Simulation summary

wurtzite AlN (P63mc), Li on Al's site next to interstitial H, in its lowest form at each charge by DFT (r2SCAN) (remark: not checked against measurements) -> P_min (q = 0), lowest principal value of the elastic dipole tensor Pij (P > 0 for expansion) 5.0 eV, second-largest principal component of the elastic dipole tensor for charge state 0 (positive if the defect expands the lattice) 8.3 eV, highest principal component of the elastic dipole tensor, P_max (charge state 0, positive for expansion of the host) 9.1 eV
rutile SnO2 (P42/mnm), C on O's site, in its lowest form at each charge by hybrid DFT (HSE06) (remark: the supercell may bias an open shell's anisotropy; not checked against measurements) -> minimum principal component of the elastic dipole tensor, charge state -1, Fermi level at the valence band maximum (positive for expansion) 10.0 eV, P2 (principal elastic dipole components ordered P1 ≤ P2 ≤ P3, positive = expansive), q = -1, EF = E_VBM 10.2 eV, most positive principal value of the elastic dipole tensor for charge state -1, Fermi level pinned at the VBM (positive for an expansive defect) 11.7 eV
c-In₂O₃, nearest-neighbor Oᵢ–Oᵢ pair, lowest formation energy configuration for each q by HSEsol (remark: not checked against measurements) -> P_min (q = 0), lowest principal value of the elastic dipole tensor Pij (P > 0 for expansion) 12.6 eV, second-largest principal component of the elastic dipole tensor for charge state 0 (positive if the defect expands the lattice) 18.9 eV, highest principal component of the elastic dipole tensor, P_max (charge state 0, positive for expansion of the host) 22.5 eV
theta-Al2O3 (C2/m), interstitial Mg, in the lowest form on its migration path by hybrid DFT (HSE06) (remark: a rival form or path lies close; not checked against measurements) -> minimum principal component of the elastic dipole tensor, charge state +2, Fermi level at the valence band maximum (positive for expansion) 5.0 eV, P2 (principal elastic dipole components ordered P1 ≤ P2 ≤ P3, positive = expansive), q = +2, EF = E_VBM 15.4 eV, most positive principal value of the elastic dipole tensor for charge state +2, Fermi level pinned at the VBM (positive for an expansive defect) 23.0 eV
beta-Si₃N₄, point defect Pᵢ, most stable configuration on the diffusion path by DFT (PBEsol) (remark: not checked against measurements) -> minimum principal component of the elastic dipole tensor, charge state -1, Fermi level at the valence band maximum (positive for expansion) 3.4 eV, P2 (principal elastic dipole components ordered P1 ≤ P2 ≤ P3, positive = expansive), q = -1, EF = E_VBM 6.8 eV, most positive principal value of the elastic dipole tensor for charge state -1, Fermi level pinned at the VBM (positive for an expansive defect) 8.5 eV
monoclinic HfO₂, nearest-neighbor F_{O}–Sn_{Hf} pair, lowest formation energy configuration for each q by hybrid DFT (HSE06) (remark: not checked against measurements) -> minimum principal component of the elastic dipole tensor, charge state -1, Fermi level at the valence band maximum (positive for expansion) 13.0 eV, P2 (principal elastic dipole components ordered P1 ≤ P2 ≤ P3, positive = expansive), q = -1, EF = E_VBM 17.6 eV, most positive principal value of the elastic dipole tensor for charge state -1, Fermi level pinned at the VBM (positive for an expansive defect) 23.1 eV
ZnO, point defect Hᵢ, lowest formation energy configuration for each q by hybrid DFT (HSE06) (remark: not checked against measurements) -> minimum principal component of the elastic dipole tensor, charge state +1, Fermi level at the valence band maximum (positive for expansion) 8.2 eV, P2 (principal elastic dipole components ordered P1 ≤ P2 ≤ P3, positive = expansive), q = +1, EF = E_VBM 8.5 eV, most positive principal value of the elastic dipole tensor for charge state +1, Fermi level pinned at the VBM (positive for an expansive defect) 8.5 eV
hcp Ru (P63/mmc), Pd on Ru's site next to a vacancy of Ru, in the lowest form on its migration path by RPBE (remark: a rival form or path lies close; the same calculation in PBEsol missed its lab check) -> P_min, lowest principal value of the elastic dipole tensor Pij (P > 0 for expansion) -5.3 eV, intermediate eigenvalue of the elastic dipole tensor (positive for lattice expansion) -4.9 eV, largest principal value of the elastic dipole tensor (positive for lattice expansion) -3.7 eV